Crystal  System  Theory  Remark  Result
amorphous SiO2 surface with a Si-CH3 density of 4.1 nm⁻²  reaction MoCl5 → MoCl4(CH3)* + Cl* (in which the surface's Si-C bond parts, with what it took from the surface in brackets), in-plane cell area 1.45 nm²  r²SCAN+rVV10  this method missed its lab check on barriers; may include the release of crowding strain; one patch of a glass that a learned potential made; the slab may have a lower form  activation energy Ea referenced to the adsorbed state 2.15 eV; transition-state energy referenced to the reactants at infinite separation 1.63 eV
H-covered Si(111) surface, apart from the reacting sites  reaction I* + H* → HI(g) (recombinative desorption) at two neighbouring top atoms (Si-I and Si-H), in-plane supercell area 1.15 nm²  r²SCAN+rVV10  this method missed its lab check on barriers; no saddle was found  activation barrier 3.32 eV
amorphous Si3N4 with 4.3 NH2 and 4.3 NH per nm²  reaction GeH4 → GeH3* + H* (with the H going to the surface's N, opening one of the surface's Si-N bonds), 1.16 nm² cell  rev-vdW-DF2//r²SCAN+rVV10  r2SCAN+rVV10 missed its lab check on barriers; its edge-sharing tetrahedra may be unusually reactive; one patch of a glass that a learned potential made; the slab has a lower form  activation energy Ea referenced to the adsorbed state 0.94 eV; transition-state energy referenced to the reactants at infinite separation 0.64 eV